DFT results

crystal & space group & case & theory & remark & result \\
\hline
HfAl & Cmcm & single Hf self-diffusion hop by the vacancy mechanism, hop length 4.27 Å, hop vector (0, 0, 1) in units of the lattice vectors a, b, c & r2SCAN + a wind-force scattering model & this method missed its lab check; another atom leaves its site on the way; its sign is often wrong in transition metals & electromigration wind-force coefficient K, Z*_wind × ρ, with j parallel to the jump vector (negative = force in the direction of electron flow) -400 μΩ cm \\
IrSi(011) surface reaction SiH₃OC(CH₃)(CHC(CH₃)(O)) → SiH₂OC(CH₃)(CHC(CH₃)(O)) + H (all species adsorbed, Si termination, axes b < a < c) & - & - & rev-vdW-DF2 & this method missed its lab check; a lower, chelated state may have been missed; the saddle has no imaginary mode on a rigid slab; it probably has a faster way to split; the saddle is mainly another motion than the bond's breaking & transition-state energy relative to the adsorbed reactant 0.00 eV \\
reaction CO* → C* + O* on Ni/Si-terminated NiSi(010) (axes b < a < c) & - & - & r2SCAN+rVV10//rev-vdW-DF2 & not checked against measurements & reaction energy with each species adsorbed separately -1.22 eV \\
amorphous InGaZnO4 & - & O atom (bonded to 2 Ga and 1 Zn; 2.19 Å from the defect) at interstitial H (charge -1; as a hydroxyl; nearest metals Ga at 2.4 Å, Ga at 2.5 Å, Zn at 2.8 Å, Ga at 2.9 Å and Ga at 3.1 Å) & LAK on r2SCAN geometries & such values missed their lab check; a learned potential made the glass; metals trap two of the electrons, and in HSE06 such forms are almost never as stable as charge +1 & C_Q(¹⁷O) 5.17 MHz \\
wurtzite GaN with B on 4.17% of the cation sites & - & (0001) film at +2% biaxial strain, one quasi-random Ga46B2N48 cell, single domain & DFT (PBEsol) & not checked against measurements & elastic stiffness C11 317 GPa; elastic stiffness C12 99 GPa; elastic stiffness C13 87 GPa; elastic stiffness C33 354 GPa; elastic stiffness C44 97 GPa \\
reaction Ti(CH3CH(CH3)O)2(NH2)* + H* → Ti(CH3CH(CH3)O)(NH2)* + CH3CH(CH3)OH* on N/Ti-terminated TiN(100) & - & - & optB88-vdW//rev-vdW-DF2 & this method puts whole depositions too far uphill & reaction energy with each species adsorbed separately 1.27 eV \\
GaEt3 adsorbed on bare monoclinic ZrO2(-111) & - & coverage 0.75 per nm², intact & ωB97M-V//r2SCAN+rVV10 & not checked against measurements & E_ads (negative for stable adsorption) -1.90 eV \\
adsorbate-free Ru (0001) facet & - & O atom (bonded to Ru, and to 3 Ru of the surface) of intact adsorbed RuO4, adsorbate coverage of 0.99 per nm² & PBEsol ΔSCF on r2SCAN+rVV10 geometries & not checked against measurements; partly dissociated, with a bond stretched by over 18%; at best metastable, as a reacted form is lower & ΔBE(O 1s) vs. O bonded to Ru in RuO₄(g) (adsorbate-free surface work function Φ added) -3.49 eV \\